Computed values

1. amorphous InGaZnO4, O atom (neighbours Ga at 1.86 Å (which has 5 O), In at 2.14 Å (5 O), In at 2.17 Å (4 O); 3.58 Å from the defect) at an O vacancy holding one H (charge 0; as H on metal; the missing O was bonded to 1 In, 1 Ga and 1 Zn; nearest metals Ga at 1.8 Å, In at 2.0 Å, Zn at 2.5 Å, Zn at 2.8 Å and Ga at 3.6 Å): HSE06 on r2SCAN geometries (remark: a learned potential made the glass; it may ionize in a larger cell; this form is never the stable one in HSE06) Ns↑ − Ns↓ in the atom's PAW sphere 0.008 electrons, atomic p spin population (PAW sphere) 0.059 electrons